Calculated properties

CsNaCdO₂ (cesium sodium cadmium oxide) [C2/m, #12]
functional: r2SCAN+D3(BJ)
calculated band gap: 1.69 eV

Nb₃Pd₂ intermetallic [I4/mmm, #139], (001) in-plane biaxial strain of -3%
functional: HSE06
calculated band gap: 0.00 eV